r2SCAN+rVV10 run on C12H16S2 (space group Pc) finished: Bader volume averaged over C sites = 9.9 Å3, Bader volume averaged over H sites = 6.4 Å3, Bader volume averaged over S sites = 25.3 Å3